Relaxed structures from a DFT study of InAlP2 (P-4m2) with C on 12.5% of the In sites (1.4×10²¹ cm⁻³); ordered alloy, periodic array of neutral dopants, at the undoped r2SCAN lattice

They can include metastable forms, forms that only their symmetry keeps from distorting, and reference structures, such as a clean host or a free molecule. Many lattices were held, and may come from another functional.

A doped cell (8 Al, 1 C, 7 In and 16 P atoms, net moment 1 μB), relaxed in r2SCAN on the undoped crystal's lattice:
32
Lattice="0 8.0328 5.6938 8.0328 0 -5.6938 0 8.0328 -5.6938" pbc="T T T"
Al 6.08 6.035 -8.575
P 5.948 8.032 -7.245
In 3.884 8.048 -5.669
In 4.056 12.065 -5.694
P 0 6.193 -4.198
P 3.951 2.009 -4.119
P 4.05 6.062 -4.08
P 4.082 10.042 -4.119
P 3.983 14.094 -4.08
Al 6.031 1.909 -2.981
Al 2.002 9.942 -2.981
Al 1.953 6.035 -2.881
Al 1.933 2.038 -2.799
Al 6.133 6.05 -2.778
Al 6.1 10.07 -2.799
P 6.088 3.963 -1.612
P 2.085 8.032 -1.551
P 1.944 11.995 -1.612
P 2.035 4.049 -1.544
P 5.998 12.082 -1.544
P 6.432 8.153 -1.319
In 0 3.967 -0.041
In 4.149 8.048 0.025
In 0 8.059 -0.037
In 3.976 12.065 0
In 0 12.165 0.049
P 0 1.656 1.108
P 0 6.006 1.503
P 0 10.074 1.519
Al 1.899 6.05 2.916
P 1.601 8.153 4.375
C 0 8.522 5.297

A doped cell (Al8In7CP16, net moment 0.8 μB), relaxed in r2SCAN on the undoped crystal's lattice:
{"group": "I-42m", "cell": {"a": 11.36, "c": 11.388}, "sites": [["Al", "16j", 0.0039, 0.2429, 0.7582], ["C", "2a", 0, 0, 0], ["In", "2b", 0, 0, 0.5], ["In", "4c", 0, 0.5, 0], ["In", "8i", 0.2428, 0.2428, 0.9983], ["P", "8i", 0.1016, 0.1016, 0.111], ["P", "8i", 0.1285, 0.1285, 0.6346], ["P", "16j", 0.1229, 0.3703, 0.3598]]}
